Calculated properties

compound & space group & method & remark & bulk/shear modulus ratio & longitudinal speed of sound [km/s] & shear wave velocity [km/s] & average sound velocity [km/s] & ΘD [K] & minimum phonon thermal conductivity [W/m-K] \\
\hline
Sc-Mg-Ir-In compound Sc₂Mg₂IrIn₆ & P4/mmm & DFT-r2SCAN & metallic, and in good metals electrons carry most of the heat & 1.72 & 4.30 & 2.46 & 2.73 & 292 & 0.66 \\
Bi6Ti3WO18 & P1 & DFT-r2SCAN & - & 1.41 & 4.09 & 2.47 & 2.73 & 344 & 0.90 \\